Calculated properties

We ran r2SCAN meta-GGA on ThMo2O8 (P4/mcc) and found that its shear modulus μ is 26 GPa and its Young's modulus (Y) is 60 GPa.
When BaPbSnTeSe2 (Cm) is calculated with r2SCAN+rVV10, the shear modulus μ is 20 GPa and the Young's modulus (Y) is 50 GPa.
We ran r2SCAN meta-GGA on Zr3GaC2 (P63/mmc) and found that its shear modulus μ is 113 GPa and its Young's modulus (Y) is 272 GPa.
When Ni4Zn2GaGe (P4/mmm, #123) is calculated with r2SCAN meta-GGA, the shear modulus μ is 45 GPa and the Young's modulus (Y) is 125 GPa.
We ran r2SCAN+U on LiCa7Fe8Te8O48 (P1, #1) and found that its shear modulus μ is 43 GPa and its Young's modulus (Y) is 112 GPa.
We ran r2SCAN meta-GGA on BaMn3Co8Sn3Sb2 (P4/mmm, #123) and found that its shear modulus μ is 57 GPa and its Young's modulus (Y) is 142 GPa.
We ran r2SCAN+rVV10 on YInO2 (R-3m, #166) and found that its shear modulus μ is 20 GPa and its Young's modulus (Y) is 55 GPa.
When RbKPdTeO5 (P21/m, #11) is calculated with r2SCAN meta-GGA, the shear modulus μ is 27 GPa and the Young's modulus (Y) is 73 GPa.
When Hf2SbAs (Amm2, #38) is calculated with r2SCAN meta-GGA, the shear modulus μ is 71 GPa and the Young's modulus (Y) is 177 GPa.
When Mg2Sn3Se7S (P213, #198) is calculated with r2SCAN+rVV10, the shear modulus μ is 22 GPa and the Young's modulus (Y) is 58 GPa.
We ran r2SCAN meta-GGA on Ni3Ga2Si3 (R-3m, #166) and found that its shear modulus μ is 83 GPa and its Young's modulus (Y) is 213 GPa.
We ran r2SCAN meta-GGA on Zr3NiCu4 (P4/mmm) and found that its shear modulus μ is 44 GPa and its Young's modulus (Y) is 118 GPa.
We ran r2SCAN meta-GGA on MnAlN2 (I-42d, #122) and found that its shear modulus μ is 78 GPa and its Young's modulus (Y) is 205 GPa.
When Pt2SnSb (Pmmn, #59) is calculated with r2SCAN meta-GGA, the shear modulus μ is 42 GPa and the Young's modulus (Y) is 114 GPa.
When Nb2Ni3Si (P63/mmc, #194) is calculated with DFT (PBEsol), the shear modulus μ is 113 GPa and the Young's modulus (Y) is 291 GPa.
We ran r2SCAN meta-GGA on TlAgCd2Se4 (I-4, #82) and found that its shear modulus μ is 13 GPa and its Young's modulus (Y) is 37 GPa.